| Formula | System | Method | Remark | Electronic contribution to the permittivity along a | Relative permittivity at optical frequencies for E ∥ b | ε∞ along c |
|---|---|---|---|---|---|---|
| a (101) superlattice of rutile TiO2 and ZrO2 | 3 and 1 cation planes in turn, stress-free, space group P21/c, the ideal rutile cell's axes | PBEsol | the same calculation in PBEsol on the r2SCAN+rVV10 structure missed its lab check; the rutile cell can't hold a distortion that may lower it | 6.46 | 6.65 | 7.60 |